RPBE//rev-vdW-DF2 predicts that the reaction C2H5* + O* → CH3CH* + OH* on the Co(0001) surface (remark: not checked against measurements) has a reaction energy with each species adsorbed separately of 0.08 eV.
one-shot HSE06 on r2SCAN+rVV10 orbitals and geometries gives a free-standing HfO2 slab (parent phase: tetragonal P42/nmc, orientation: (101), cation layers: 6) (indexed on a 3.6 × 3.6 × 5.2 Å cell, bare, doped with 2 La for Hf and 1 O vacancy per 45 Å² cell, dopants in the middle layers) (remark: not checked against measurements; includes the doped film's leaving its phase) a solution energy E_sol of La from hexagonal La2O3, with release of monoclinic HfO2 of -0.718 eV per La.
DD-RSH-CAM gives Ga on Mg's site in MgO [Fm-3m] (remark: a lower state may be missing; the host's gap may be too wide; this method missed its lab check) a (-1/+1) level relative to the valence band maximum of 7.27 eV and a (-1/+1) level's depth below the conduction band minimum of 1.25 eV.
DFT (r2SCAN) predicts that ZrGeSb [P4/nmm, No. 129] (r2SCAN structure) has a specific Sharvin conductance, (001) plane of 0.209 ×10¹⁵ S/m², a specific Sharvin conductance, (100) plane of 0.517 ×10¹⁵ S/m², a specific Sharvin conductance, (110) plane of 0.439 ×10¹⁵ S/m², a specific Sharvin conductance, (101) plane of 0.477 ×10¹⁵ S/m² and a specific Sharvin conductance, (111) plane of 0.430 ×10¹⁵ S/m².
DFT (r2SCAN) predicts that a Ga atom (bonded to 4 O at 1.80 to 1.90 Å) (the higher in coupling of 2 such) in amorphous InGaZnO4 (cooled at 270 K/ps) (defect-free, quenched sample 7) (remark: such values missed their lab check; a learned potential made the glass) has a ⁷¹Ga quadrupole coupling constant (C_Q) of -16.6 MHz and a η (EFG) of 0.75.
BEEF-vdW on rescaled rev-vdW-DF2 geometries gives a single germanium atom substituted into the tungsten lattice 1.5 Å beneath the (100) face (remark: the same calculation in rev-vdW-DF2 missed its lab check on pure metals) an E_f(Ge_W) with respect to solid Ge and W of 1.21 eV and an E_seg (vs. equivalent site 4.6 Å deep, negative when this site is preferred) of -0.37 eV.
r2SCAN+rVV10 predicts that a free-standing HfO2 slab (parent phase: tetragonal P42/nmc, orientation: (112), cation layers: 8) (indexed on a 3.6 × 3.6 × 5.2 Å cell, at -3% biaxial strain, bare) (remark: not checked against measurements; it may have no barrier to the lower form; only metastable) has a surface energy (mean of both faces, relative to the equally strained crystal) of 1.95 J/m^2, an E_rel (ref. bulk m-phase, P21/c, at zero strain) of 715.0 meV per cation, an E − E_min (E_min: lowest energy found for this film) of 33 meV per cation and an unsigned vacuum potential jump ΔV_vac between opposite faces of 0.00 eV.
PBEsol on r2SCAN geometries predicts that an extra Li atom in amorphous ZrSiO4 (charge +1, mean over cells) (remark: not checked against measurements; a learned potential made the glass) has a migration barrier over 10 Å from the lowest-energy site of 0.97 eV.
LAK with a full core hole on r2SCAN geometries gives an O atom (neighbours Ga at 1.84 Å (which has 4 O), In at 2.08 Å (5 O), In at 2.10 Å (5 O)) in a-In-Ga-O (cation ratio In:Ga = 1:1) (defect-free, quenched sample 3, 1 eV broadening, energy scale calibrated to ZnO's measured peak) (remark: not checked against measurements; a learned potential made the glass) a X-ray absorption cross-section σ at O K-edge peak 1 of 4 of 0.80 Mb, a maximum cross-section σ_max of O K-edge absorption peak 2 of 4 of 0.80 Mb, an O K-edge absorption cross section at the 3rd of 4 peaks of 0.92 Mb and an O K-edge absorption cross section at the 4th of 4 peaks of 0.37 Mb.
ωB97X-D3(BJ) gives the transition structure for PtH(CH3O)Cl2(CO) formation from PtCl2(CO) and CH3OH by gas-phase oxidative addition (singlet path) a length of the breaking O–H bond of 2.49 Å, a Mayer bond order (MBO) of the O–H bond being broken of 0.03, a r_Pt–O (forming bond) of 1.93 Å, a MBO of the forming Pt–O bond of 0.77, a r_Pt–H (forming bond) of 1.57 Å and a MBO of the forming Pt–H bond of 0.69.
RPBE//rev-vdW-DF2 predicts that the reaction AlHI2* → AlI2* + H* on Al-terminated θ-CuAl2(001) (remark: this method puts whole depositions too far uphill) has a reaction energy with each species adsorbed separately of 0.04 eV.
scalar-relativistic MP2 predicts that a neutral Fe atom interacting with a neutral Pt atom in vacuum (lowest electronic state found, spin-unrestricted) (remark: unlike r2SCAN's) has a 2M_S at R = 1.3 Å of 0.00, a 2M_S at R = 1.4 Å of 0.00 and a 2M_S at R = 1.5 Å of 2.
DFT (r2SCAN) predicts that 3C-SiC (F-43m) with Bi on 6.25% of the Si sites (3.0×10²¹ cm⁻³) (periodic array of neutral dopants, at the undoped r2SCAN lattice, no spin-orbit coupling) (remark: not checked against measurements) has a calculated energy gap of the pure host crystal of 1.720 eV.
one-shot HSE06 on r2SCAN+rVV10 orbitals and geometries gives a free-standing (10-10) film of 6 cation layers cut from wurtzite (P63mc) ZnO (2×1 cell, with 1 × (O replaced by 2 F) on each face per 34 Å² cell) (remark: not checked against measurements) a surface energy (mean of both faces, relative to the crystal and free HF and H2O at 0 K) of 0.26 J/m^2, an energy relative to the bulk wurtzite (P63mc) phase and free HF and H2O at 0 K of 46.2 meV per cation, a total-energy change per oxygen atom of the bare film replaced by 2 F, with uptake of HF and release of H2O (exothermic if negative) of -1.561 eV and a change in ionization potential relative to the bare film (from the bulk VBM, averaged over both surfaces) of 0.80 eV.
r2SCAN+rVV10 predicts that the reconstructed clean β-Ga2O3(010) surface after adsorption of 5.1 HCl molecules per nm² (1.37 nm² cell) (remark: a rebuilt layer, which a real surface needn't reach) has a mean atoms-in-molecules (AIM) charge by Bader partitioning for added H with O coordination number 1 of 0.62 e and a ⟨d(H–O)⟩ for added H bonded to 1 O of 0.984 Å.
DFT (LDA) predicts that polar orthorhombic Hf0.5Zr0.5O2 doped with 6.25% Sc (cation-site basis) with both compensating (1.56%) and uncompensated (1.56%) vacancies on the O sites (stress-free, one quasi-random Hf15Zr15Sc2O62 cell, single domain, axis 1 the long one and 3 along the polarization as counted from fluorite) (remark: not checked against measurements) has a piezoelectric constant e33 of -1.64 C/m², a piezoelectric constant e31 of -1.01 C/m², a piezoelectric constant e32 of -1.43 C/m², a piezoelectric constant e15 of -0.13 C/m² and a piezoelectric constant e24 of 0.67 C/m².
hybrid DFT (HSE06) gives aluminum-site sodium in ScAl7N8 (scandium aluminum nitride) [Cm, No. 8] (an ordered alloy, on the 2a site with 4 N neighbours at a mean 1.91 Å) (remark: a lower state may be missing; a charge may not be stable) an emission FWHM at 300 K for electron capture in charge state -1 of 0.59 eV.
DFT (r2SCAN) gives oxygen-site phosphorus in α-quartz SiO2 (net spin 1 μB at charge 0 and 0 μB at charge -1) (remark: such energies were too low in their lab check) a vertical emission energy for recombination of a conduction band electron with the defect in charge state 0 of 1.57 eV, a vertical optical ionization energy, electron to the conduction band, initial charge state -1 of 3.52 eV, a vertical PL energy, valence band hole captured by the defect at q = -1 of 3.08 eV and an E_abs for hole photoemission to the valence band from q = 0 (vertical) of 5.04 eV.
ωB97X-D3(BJ) gives gaseous TaO2Br⁺ (doublet, cation of: bromodioxotantalum) a shortest center-to-ligand Ta-O distance of 1.687 Å, a longest Ta–O distance from the central atom to a ligand of 1.842 Å, a R_Ta–Br of 2.364 Å, a θ(Br–Ta–O) of 108 deg and an angle between two Ta–O bonds of 98 deg.
rev-vdW-DF2 gives a single Ir adatom on bare RuAl(110) a nearest Al neighbor distance in the transition-state geometry of the most favorable hop of 2.32 Å, a height h at the TS of the most favorable hop, above the top atom of the clean surface of 1.73 Å, a q_Bader(TS), lowest-barrier hop of -1.04 e and a size of the adatom's Hirshfeld spin moment at the activated state of the easiest hop of 0.00 Bohr magnetons.
DFT (r2SCAN) gives a Ga atom (bonded to 4 O; to 5 O without the defect; 2.45 Å from the defect) at an O vacancy (charge +2; the missing O was bonded to 3 In and 1 Ga; nearest metals In at 2.2 Å, In at 2.3 Å, In at 2.4 Å, Ga at 2.4 Å and In at 3.1 Å) in amorphous mixed oxide of indium, gallium and zinc in the atomic proportions 4:1:1 (remark: such values missed their lab check; a learned potential made the glass) a ⁷¹Ga quadrupole coupling constant (C_Q) of 10.5 MHz and a η (EFG) of 0.88.
r2SCAN+rVV10 predicts that the reaction Mg(C5H5)2(g) + H* → MgC5H5* + C5H6(g) (exchange with a surface group; the molecule's C atom bonds to the surface group's H atom, and the rest of the molecule stays on the surface) at a surface N adatom on H-terminated GaN(0001)-(2×2) with N adatoms (1.05 nm² cell) (remark: the saddle covers only part of the step) has a difference in zero-point energy between the transition state and the adsorbed state of -0.15 eV and a zero-point vibrational contribution to the energy of the activated complex, relative to the separated reactants of -0.15 eV.
ωB97M-V//PBE0-D3(BJ) predicts that the gas-phase reaction W(PF3)4 → W(PF3)3 + PF3 (remark: this method missed its lab check) has a BDE at 298 K of 169.1 kJ/mol, a ΔG_rxn at 298 K and 1 bar of 118 kJ/mol, a ΔG_rxn at 500 K and 1 bar of 82 kJ/mol and a ΔG_rxn at 700 K and 1 bar of 46 kJ/mol.
r2SCAN+rVV10 predicts that the Cu monomer on a monolayer of Ag strained pseudomorphically to Mo(110) (remark: this method missed its lab check on metal adatoms; the clean slab's structure differs between functionals; the added element's arrangement is assumed) has an energy of adsorption from the free atom (negative for stable adsorption) of -3.013 eV.
ωB97X-D3(BJ) gives gaseous Mn(O2CH)⁻ (sextet, anion of: (formato)manganese) a Hirshfeld atomic charge of Mn of -0.38 e, a Hirshfeld charge on the formato ligand of -0.62 e, a net Hirshfeld spin population at the Mn site of 4.93 and a Hirshfeld spin population on the formato ligand of 0.07.
transition-state theory on rev-vdW-DF2//r2SCAN+rVV10 gives the reaction Hf(NMe2)4 → C8H23HfN4* + H* (by C-H scission; Hf(NMe2)4 = tetrakis(dimethylamido)hafnium) at a full inhibitor layer of thiophene (bound by thiophene → C4H4S*; 2.5 per nm²) on bare Ru(0001) (1.57 nm² cell, gas at 10 Pa) (remark: not checked against measurements; with estimated vibrations) an Arrhenius E_a of the reaction from the adsorbed state at 250 °C of 0.49 eV, a log10 of the rate constant from the adsorbed state in s⁻¹ at 250 °C of 8.3, a log10 of the backward rate constant (s⁻¹) at 250 °C of 11.3 and a log10 of the reactive uptake coefficient at 250 °C of -6.7.
r2SCAN+rVV10 gives an O atom (in C6MoO6; bonded to C; 5.1 Å above the adsorbate-free surface's top heavy atom) of reacted Mo(CO)6 (turned into C6H2MoNO6 (with NH2 from the slab, on Si)) on NH2/NH-terminated a-Si3N4 (4.3 NH2 nm⁻², 4.3 NH nm⁻²) (coverage 0.86 per nm²) (remark: one small patch, and a learned potential made the glass; the surface is metastable, as it has a lower form; other products may be lower) a bonded O–C distance of 1.15 Å.
DFT-PBEsol predicts that AuCu3-type Sn3La (r2SCAN structure) has a resistivity–mean free path product, constant-λ approximation of 9.67 ×10⁻¹⁶ Ω m².
HSE06 ΔSCF predicts that a Zn atom (bonded to 4 O at 1.91 to 2.10 Å; 2.7 Å from the defect's centre; 0.4 Å into the amorphous InGaZnO4 from the interface) at an O vacancy with added 2 H (charge +4; 0.8 Å into the amorphous SiO2 from the interface) in a stack of a-SiO2/a-InGaZnO4 stack (remark: atoms' shifts narrowly missed their lab check; one small model of the interface; includes a wider rearrangement of the stack; the passivant doesn't stay bonded at the defect) has a change in the same atom's Zn 2p binding energy on introducing the defect of 1.28 eV.
r2SCAN+rVV10 gives the etch step (*Si)(*SiH)2SiH + HF(g) + HF(g) → (*Si)(*SiH)2SiF + HF(g) + H2(g) (HF replacing H, with a second HF as the proton's relay) on Si(110) surface with each topmost Si atom bonded to one H atom (1.25 nm² cell) (remark: not checked against measurements) a co-adsorption energy of the two reactant molecules (negative if bound) of -0.55 eV, a ΔE_rxn with reactants and products at infinite separation of -1.01 eV, a ΔE (separated reactants → adsorbed products) of -1.35 eV and an energy change on desorption of both gaseous product molecules of 0.34 eV.
r2SCAN+rVV10 predicts that the reaction Hf(SCH3)* + F* + CH3SH(g) → Hf(SCH3)2* + HF(g) at a top Hf atom (originally bonded to 6 F) on HfF4(100) (1.52 nm² cell) (remark: not checked against measurements; a state may be metastable) has a reaction energy of the ligand's uptake of 0.80 eV.
r2SCAN with semicore states gives an O atom (bonded to 2 Ga and 2 Zn at 1.82 to 2.39 Å) in amorphous Ga-Zn oxide (Ga:Zn = 1:1) (defect-free, quenched sample 1) (remark: such values missed their lab check; a learned potential made the glass) a ¹⁷O C_Q of -4.28 MHz.